LaPdGe2Si (I4mm), -2% biaxial strain in the (100) plane by HISS → density of states within about 0.2 eV of the Fermi energy 0.203 states/eV per atom, mean biaxial stress (tension positive) -4.409 GPa
Ga4PtRu2 (I4/mmm, #139) by PET-OMat-S (machine-learned potential) → bulk modulus K 149 GPa
CuIn3P2Se2 (P-4m2) by PET-OMAD-S (machine-learned potential) (remark: without LO-TO splitting) → highest Γ-point phonon frequency 325 cm^-1
AuCoP (F-43m, #216) by HSE06 (remark: without LO-TO splitting) → highest Γ-point phonon frequency 225 cm^-1
CaGaOP (P3m1, #156) by r2SCAN → calculated E_gap 2.2 eV
AgAu2Sn2 (P-3m1, #164) by HSE06 → density of states within about 0.2 eV of the Fermi energy 0.290 states/eV per atom
Au2RhSc (P4/mmm, #123), -1.5% uniaxial strain parallel to [110] by r2SCAN → lowest zone-center optical phonon frequency (negative if imaginary) 93.31 cm^-1
Hf2VPt (Fm-3m) by WC → formation energy from the elements -0.5 eV atom⁻¹